rev-vdW-DF2 gives the reaction CHCO* → CHC* + O* on Ir(100) (remark: this method missed its lab check) an activation barrier from the adsorbed reactant of 1.57 eV.

HSE06 on r2SCAN geometries predicts that an O atom (bonded to 3 In and 1 Ga; 2.85 Å from the defect) at an O vacancy (charge +2; the missing O was bonded to 4 In; nearest metals In at 2.5 Å, In at 2.6 Å, In at 2.7 Å, In at 2.8 Å and Ga at 2.9 Å) in amorphous In-Ga mixed oxide with a molar In-to-Ga ratio of 3:1 (remark: such values missed their lab check; a learned potential made the glass; the sign means little, as η is near 1) has a quadrupole coupling C_Q of ¹⁷O of 3.01 MHz.

r2SCAN on r2SCAN+rVV10 geometries predicts that the reaction Al-O + CH3OH → Al-OCH3 + H-O of one molecule with one Al-O bond in a-LaAlO3 (single representative site, bond length 1.81 Å, nearest neighbors 4 O for the attacked Al and 2 Al and 2 La for the leaving O, whose other bonds lie at 94°, 97° and 158° to the breaking bond) (remark: the same calculation in r2SCAN+rVV10 missed its lab check on reaction energies; a learned potential made the glass; other bonds change too; the search is unsure in glasses with a metal; the attacked bond doesn't fully break) has a reaction energy (from the free gas and the empty glass, negative if favourable) of 2.33 eV.

PBEsol ΔSCF on HSE06 geometries gives an O atom (bonded to 3 Zr at 2.02 to 2.65 Å; 5.3 Å from the defect's centre; 5.2 Å into the amorphous ZrO2 from the other interface) at an O vacancy (charge +2; 1.8 Å into the amorphous ZrO2 from the interface) in a stack of amorphous ZrO2 on amorphous Al2O3 (remark: atoms' shifts narrowly missed their lab check; one small model of the interface; includes a wider rearrangement of the stack) a core-level O 1s binding-energy shift (relative to the mean line inside the amorphous ZrO2 without the defect) of 0.16 eV, an initial-state part of the O 1s shift (relative to the mean line inside the amorphous ZrO2 without the defect) of 0.25 eV and a final-state (screening) part of the O 1s shift (relative to the mean line inside the amorphous ZrO2 without the defect) of -0.09 eV.

DFT (r2SCAN) predicts that a single F-for-O substitution in an amorphous oxide with cation composition In:Ga:Zn = 2:1:1 (in place of O that was bonded to Ga at 1.86 and 1.88 Å, Zn at 2.10 Å and In at 2.14 Å, Fermi energy at the conduction band edge, with respect to ½F2 and ½O2) (remark: a learned potential made the glass; not checked against measurements; one site in one model; includes a lasting rearrangement of the glass) has a formation energy (charge +1) of -0.52 eV.

rev-vdW-DF2 gives atomic H adsorbed on Si-terminated tetragonal MoSi2(112) precovered with 2.4 (CH3)3CN per nm² (1.65 nm² cell) (remark: this method missed its lab check on clean surfaces) a formation energy (against H2(g)) of -0.61 eV.

r2SCAN+rVV10 predicts that polar o-ZrO2 with 6.25% of the cations replaced by Er and 1.56% of the O sites left vacant as compensation (Zr30Er2O63 SQS (one configuration), (001) film strained biaxially by +2%, collective polarization reversal, anions crossing the cation planes, Pbcm-mediated) (remark: this method missed its lab check; real films switch at far lower fields) has an intrinsic coercive field from the path's steepest slope (forward) of 14.7 MV/cm and an intrinsic coercive field from the path's steepest slope (backward) of 13.9 MV/cm.

rev-vdW-DF2 on r2SCAN+rVV10 geometries predicts that one HF molecule in x = 1.5 composition of a-SiOₓ modeled by Si44O66 (at one cell's bottleneck, in a ring of 7 Si and 5 O atoms, centred 2.16 Å from the nearest atom of the undisturbed glass, closest contact H to O 1.61 Å) (remark: not checked against measurements; the glass is a bond-switching model) has a barrier to permeation (highest point of the easiest path through the glass, relative to the free gas) of 0.14 eV and a barrier to diffusion (highest point of the easiest path through the glass, relative to the lowest site) of 0.66 eV.